Formula, Space group, Case, Theory, Result
Sr4ZnAu, P4/mmm, -, r2SCAN, density of states within about 0.4 eV of the Fermi energy 1.129 states/eV per atom
CoNi2Al, R-3m, -, PET-OMat-S (machine-learned potential), average volume per atom 11.6 Å³/atom
AuCu4In, F-43m, -, PET-OMat-S (machine-learned potential), vL (polycrystal) 3.689 km/s; polycrystalline transverse sound velocity 1.571 km/s; Debye temperature derived from elastic moduli 216.8 K
tetragonal Ag2CdI4, I-42m, ε_biax = +1.2% in the (100) plane, vdW-DF-cx, average volume per atom 35.2 Å³/atom